Computed values

Q: What does RPBE//rev-vdW-DF2 give for SiH3 on acac-precovered Ir(211) (1.6 acac/nm²) (1.82 nm² cell, acac: acetylacetonate) (remark: the same calculation in rev-vdW-DF2 missed its lab check on clean surfaces; a bond is so stretched that an adsorbate may be little more than its pieces; the layer rearranges into a higher form than its reference, and a lower one may exist; an adsorbed state may be short-lived; the layer has a lower arrangement that the search missed; the search may have missed a lower arrangement of the layer)?
A: The formation energy referenced to gas-phase SiH4 and H2 is -1.77 eV.

Task: estimate the rev-vdW-DF2 on r2SCAN+rVV10 geometries result for the reaction Si-O + HBr → Si-Br + H-O of one molecule with one Si-O bond in amorphous SiO_x network with stoichiometry x = 1.75 (represented by Si40O70) (lowest among the bonds of this kind examined) (remark: barely checked against measurements; the glass is a bond-switching model; probably about 0.2 eV too low, to judge by coupled cluster on molecules).
Answer: transition-state energy relative to the gas-phase molecule and pristine glass 0.31 eV

Task: estimate the r2SCAN meta-GGA result for the (N_{i}–Ti_{Hf}) defect complex in monoclinic HfO2 (total magnetization (μB): 0 for q = +3, 1 for q = +2, metastable minimum for q = +2) (remark: it has rearranged away from the named sites; from an extrapolated curve; such barriers missed their lab check, and real ones can be far lower).
Answer: classical electron trapping barrier from configuration-coordinate potential energy curves, defect charge +3 before capture 0.26 eV

Task: estimate the r2SCAN meta-GGA result for Re migration along the Ti-terminated Rh(111)/TiN(111) coincidence interface (16:13 lattice match, 13.9° rotation, strains of -0.4% and -0.4% in TiN) (remark: this method missed its lab check; an idealized interface; metastable, as the host can rebuild around the defect; not relaxed in its magnetic state).
Answer: E(Re_Rh + V_Rh pair) − E(most stable Re state there) 1.38 eV

Q: What does r2SCAN ΔSCF on r2SCAN+rVV10 geometries give for an O atom (in CO2; bonded to C; accepting an H bond from N) of reacted CO2 (turned into CH2NO2 (with NH2 from the slab, on Al)) on AlN(0001) with 75% NH2 and 25% NH3 on the top-layer Al sites (adsorption density 1.00 nm⁻²) (remark: not checked against measurements; the slab has an unscreened polarization field; other products may be lower)?
A: The chemical shift ΔEb of the oxygen 1s binding energy relative to oxygen bonded to carbon in CO2 vapour is -5.99 eV, the initial-state contribution to the O 1s core-level shift relative to O bonded to C in gas-phase CO2 is -3.61 eV and the final-state relaxation contribution to the O 1s chemical shift from oxygen bonded to carbon in the free CO2 molecule is -2.38 eV.

Task: estimate the GGA-PBEsol result for Co at the coincidence interface of Mo(110) with TiN(001) (one solute atom per 0.84 nm², matched at 12:10 surface cells, rotated by 26.2°, TiN strained by -1.9% and -4.1%) (remark: the same calculation in r2SCAN missed its lab check; an idealized interface, with no sites tried inside the TiN; the fracture surfaces are metastable).
Answer: ΔW_sep per solute atom (Rice-Wang), solute on the TiN fracture surface, negative for embrittlement 4.10 eV

Task: estimate the HSE06 hybrid DFT result for the (Va_{O}–Zr_{Si}) defect complex in alpha-quartz SiO2 (overall spin moment 1 μB when the defect charge is +1, 0 μB when it is 0) (remark: one charge is never the lowest (negative U); from an extrapolated curve; such barriers missed their lab check, and real ones can be far lower).
Answer: classical electron trapping barrier from configuration-coordinate potential energy curves, defect charge +1 before capture 2.26 eV

Task: estimate the PBEsol with a finer k-mesh on r2SCAN+rVV10 geometries result for a short-circuited NiAl/PbZr0.5Ti0.5O3/NiAl (001) heterostructure with Ni-terminated NiAl and with PbZr0.5Ti0.5O3 in the tetragonal P4mm phase (16 cation planes thick, ending in (Zr,Ti)O2 below and PbO above, ordered alloy, CsCl-type NiAl strained to fit the film, abrupt single-domain model, polarized away from the top interface) (remark: the same calculation in HSE06 missed its lab check; carriers spilled into the film in r2SCAN+rVV10, so barriers and fields reflect a pinned band edge, not the interface).
Answer: Φn (P pointing away from the interface) 1.42 eV, electron Schottky barrier height with polarization pointing toward the interface -0.16 eV, hole Schottky barrier height with polarization pointing away from the interface 1.00 eV and depth of the valence-band maximum below the electrode Fermi level (P toward the interface) 2.58 eV

Task: estimate the r2SCAN-D4/SMD//B3LYP-D4 result for HF-mediated Si–N bond cleavage in the SiF3-NHSiH3 cluster model of SiN_x in water (explicit solvation by 4 further H2O, 1 mol dm⁻³ etchant, by an associative mechanism) (remark: this method missed its lab check).
Answer: relative free energy ΔG of the adduct INT3 at 25 °C with the separated reactants as reference -57.7 kJ/mol, G(TS4) − G(separated reactants) for Si–N cleavage with H transfer at 25 °C -16.4 kJ/mol and Gibbs energy ΔG of the post-reactive complex relative to the reactants at infinite separation (25 °C) -63.3 kJ/mol

Q: What does r2SCAN meta-GGA give for an O atom (bonded to 3 Ga; 3.08 Å from the defect) at an O vacancy (charge +2; the missing O was bonded to 4 Ga; nearest metals Ga at 2.2 Å, Ga at 2.3 Å, Ga at 3.1 Å, Ga at 3.1 Å and Ga at 3.1 Å) in amorphous ternary oxide containing indium and gallium in a mole ratio of 1 to 5 (remark: not checked against measurements; a learned potential made the glass; includes a lasting rearrangement of the glass; without the cell's charged background, about 0.2 eV higher per unit of positive charge; with the core hole its sign may differ)?
A: The O 1s XPS binding energy shift (initial-state approximation) referenced to the mean of all O sites in the defect-free film is -0.12 eV and the initial-state O 1s core-level binding energy shift relative to the same atom in the defect-free structure is 0.01 eV.

Q: What does RPBE on rescaled r2SCAN geometries give for a free-standing 1.1 nm thick (100) film of CuAl2 (I4/mcm) (11 atomic layers, both faces Al-terminated and cut 1.09 Å above the next Al layer, with 3.5 H atoms/nm² adsorbed in an ordered layer on the top face, 300 K, current along [010]) (remark: not checked against measurements; partly reconstructed from the ideal cut)?
A: The G_ball/W (ΔEF = -0.2 eV) is 10.1 G₀/nm, the G_ball/W (ΔEF = -0.1 eV) is 10.1 G₀/nm, the G_ball/W (ΔEF = +0.1 eV) is 9.30 G₀/nm and the G_ball/W (ΔEF = +0.2 eV) is 9.09 G₀/nm.

Task: estimate the rev-vdW-DF2 result for an ordered monolayer of the carboxylic acid C12H22O2 (R-COOH → RCOO* + ½ H2, R = undec-10-enyl) on clean Cu(100) (areal density 5.26 nm⁻², 2-molecule supercell) (remark: this kind of calculation missed its lab check; such changes were mostly too negative).
Answer: work function change upon coating -0.57 eV